HSE06+D3(BJ) predicts that Pt<sub>3</sub>SeTe<sub>5</sub> [R3] has a calculated band gap of 0.00 eV. optB86b-vdW gives AlCuRu [I4mm] an average DOS within approximately ±0.2 eV of the Fermi level of 1.002 states/eV per atom and an avg. Fermi velocity v<sub>F</sub> of 2.882 10⁵ m/s.